Simulation summary

uncovered (110) face of molybdenum, surface Mo atom (bonded to 10 Mo, and to N and Si of the adsorbate; 0.1 Å above the adsorbate-free surface's top heavy atom) beside reacted SiMe2(NMe2)2 (split into C5H15N2Si (on Mo) and CH3 (on Mo)), adsorption density 0.89 nm⁻²; RPBE ΔSCF on r2SCAN+rVV10 geometries (remark: its lab check passed, but had no case like this; other products may be lower); Mo 3d5/2 binding energy (referenced to the Fermi level, calibrated to one measured line): 227.81 eV; binding energy offset of the molybdenum 3d5/2 photoemission peak from the substrate's own peak: -0.09 eV